DFT results

r2SCAN with independent particles and HSE06's gap predicts that AsPSe3 (space group R3) (gap: HSE06, wavelength: 589, thickness: 50) has a spread of the absorption onset energy E_onset between polarisations of 0.01 eV, an abs. coeff. (589 nm) of 18.87 per μm, a maximum theoretical power conversion efficiency (PCE) of a solar absorber layer 50 nm thick of 22.8 % and an ion-clamped dielectric constant within the independent-particle approximation (IPA) of 14.46.
r2SCAN+rVV10 gives AgInSiTe4 (space group I-4) a calculated minimum direct band gap of 1.47 eV.
optB88-vdW predicts that CsNaSn2P2 (cesium sodium tin phosphide) (space group P-3m1, trigonal) has a total magnetic moment per atom of 0.00 Bohr magnetons per atom.
r2SCAN+rVV10 gives 2H-CuScO2 an E_f of -2.62 eV per atom.
HSE06 gives CaTi(BO3)2 (space group R-3) a calculated minimum direct band gap of 4.91 eV.
r2SCAN gives Cs3AgO (space group P63/mmc) a r2SCAN high-frequency relative permittivity of 4.76.
PBEsol predicts that SrGa3Ge (strontium gallium germanide) (space group I4mm, tetragonal) has a volume per atom of 21.1 Å^3/atom.
r2SCAN, for the best-conducting or the mean polarisation gives Li2NiSb (lithium nickel antimonide) (space group F-43m, cubic) a lowest plasmon energy for the most conductive or the average polarisation of 2.00 eV.
r2SCAN+rVV10 gives CsYHgSe3 (cesium yttrium mercury selenide) (space group Cmcm, orthorhombic) a D_calc of 5.91 g/cm3, an E_compound − E_competing phases of -12 meV atom⁻¹ and an atomization energy per atom of 3.79 eV per atom. Measurements on it find a density of 5.954 g/cm³ (orthorhombic, single crystal, 153 K, calculated from X-ray cell).
a calculation of effective masses (r2SCAN on HSE06's structure, without spin-orbit coupling) gives Ra2LuTaO6 (radium lutetium tantalum oxide) (space group Fm-3m, cubic) a mh* along the lightest direction of 2.15 m0, a mh* along the heaviest direction of 2.15 m0, a separation ΔE between the top valence band and the next lower band at the hole band edge of 0.01 eV, a minimum interband spacing to the next-higher band over near-edge electron states of 0.00 eV and a minimum energy spacing between the highest and second-highest valence bands near the band edge of 0.00 eV.
r2SCAN predicts that intermetallic TaFe2 (space group I4/mmm, tetragonal) has a largest atom-resolved magnetic moment of 2.36 μB, a saturation magnetisation μ_0M_s of 1.05 T, a magnitude of the spin polarization at the Fermi level of 10 % and a min(E_non-FM) − EFM of 13 meV per magnetic atom.
r2SCAN+rVV10 predicts that CsCl-type TlBr has an electron band mass of 0.22 m0. In the lab, it shows an electron mass of 0.52 m_e (polaron mass, cyclotron resonance).